[PBE0] hexagonal perovskite cesium trichlorovanadate(II) (remark: not the ground state): theoretical bandgap energy = 4.03 eV
[DFT-HSE06] In₄NP₂Sb in P3m1: ΔH_f = 0.02 eV/atom
[DFT-HSE06] Co₂CsP₂ in I4/mmm, uniaxial [001] strain of -1.6%: density of electronic states g(E) within roughly 0.2 eV on either side of the Fermi level = 0.192 states/eV per atom, total energy per atom referenced to zero strain = 1.273 meV atom⁻¹, applied uniaxial stress (σ > 0 for tension) = -1.338 GPa
[DFT-PBEsol] F₆TlV in R3̄m: mean high-frequency relative permittivity = 3.124, n_avg (long-wavelength limit, mean over directions) = 1.767
[DFT-PBEsol] NbRu₃Ta₂ in Cmmm: density of electronic states g(E) within roughly 0.4 eV on either side of the Fermi level = 0.957 states/eV per atom, modulus of rigidity (Hill average) = 70.46 GPa, Hill-averaged Young's modulus = 193.2 GPa, Γ-point frequency of the computational cell's topmost phonon branch = 217.8 cm⁻¹, Poisson's ratio (Voigt–Reuss–Hill average) = 0.371, polycrystalline longitudinal elastic wave velocity v_l = 5.059 km/s
[DFT-PBEsol] As₄Ba₃Mg₂ in C2/m: ΔH_f = -1.01 eV/atom
[DFT-r2SCAN] HfMoTa₂ in P4/mmm: density of electronic states g(E) within roughly 0.2 eV on either side of the Fermi level = 1.174 states/eV per atom, average band velocity magnitude at E_F = 4.156 10⁵ m/s, ħω_p (directional average) = 6.185 eV, ab-plane unscreened plasma frequency = 6.701 eV, bare c-axis plasma frequency ω_p,c = 4.994 eV, product of resistivity and electron mean free path, averaged over directions = 6.428 10⁻¹⁶ Ω m²
[r2SCAN+SOC] Ga2Al3N3P2 in R3m: ΔH_f = -0.69 eV/atom